Calculated properties

[r2SCAN+rVV10] amorphous Al2O3 with 7.2 F per nm², surface Al atom (bonded to F and 3 O, and to Cl of the adsorbate; 1.6 Å below the adsorbate-free surface's top heavy atom) beside intact adsorbed AlMe2Cl, coverage 0.90 per nm² (remark: one small patch, and a learned potential made the glass; the surface is metastable, as it has a lower form; a bond of the surface opens): bond length Al-F = 1.81 Å, shortest bond length Al-O = 1.83 Å, longest bond length Al-O = 1.94 Å, bond length Al-Cl (to the adsorbate) = 2.30 Å